First-principles data

Al3InGa2TeSe5, sheet / HSE06 / theoretical band gap Eg 2.8 eV